Calculated properties

- bare W(110) versus 4H-SiC(0001), with one OH on each top Si atom, initial uptake of tetrakis(dimethylamido)hafnium after the inhibitor (dimethylamino)trimethylsilane (100 Pa; a full layer wherever it stays), precursor partial pressure 10 Pa: transition-state theory on optB88-vdW//r²SCAN+rVV10 (no better than guessing on published processes) (remark: r2SCAN+rVV10 missed its lab check on sticking probabilities; first steps on ideal surfaces, not a film's selectivity; this approach missed its lab check on selectivity; uptake on W(110) may be too high; uptake on hydroxylated SiC may be too high) log10 of the uptake rate on W(110) over that on hydroxylated SiC at 150 °C -11.0, log10 of the uptake rate on W(110) over that on hydroxylated SiC at 250 °C -10.9, log10 of the uptake rate on W(110) over that on hydroxylated SiC at 350 °C -9.9